Q: What does r2SCAN with hybrid band edges give for amorphous Al0.8La0.2O1.5 deposited on 4H-SiC (remark: a learned potential made the glass; this method failed a lab check: barrier for electrons)?
A: The electron barrier height is 1.075 eV.

Q: What does r2SCAN+rVV10 give for RuAl(110) on K-ended KMgF3(001) (cubic perovskite structure) (remark: the interface didn't stay intact; this method failed a lab check: a work of adhesion's change between two substrates)?
A: The work of interfacial separation per unit area is 0.34 J/m^2, the effective work of adhesion min(W_sep, 2γ_metal) is 0.34 J/m^2 and the contact angle (CA) is 151 deg.

Q: What does r2SCAN+rVV10 give for hexagonal MoTe2(0001) deposited on trigonal Ge2Sb2Te5(0001)?
A: The interface separation energy is 0.27 J/m^2, the shortest interatomic distance across the interface is 3.79 Å and the interface dipole Δ is -0.01 eV.

Task: estimate the r2SCAN+rVV10 result for δ-NbN(100) deposited on TiSi2(010) (Cmcm).
Answer: interface separation energy 2.83 J/m^2, shortest interatomic distance across the interface 1.84 Å and ΔΦ (NbN relative to TiSi2) -0.95 eV